DFT results

Ni in place of one Ru atom 4.4 Å below the Ru(10-11) surface | r²SCAN+rVV10 on rescaled rev-vdW-DF2 geometries (remark: the same calculation in rev-vdW-DF2 missed its lab check on pure metals) | formation energy of substitutional Ni with respect to elemental solid Ru and ferromagnetic bulk Ni: 0.45 eV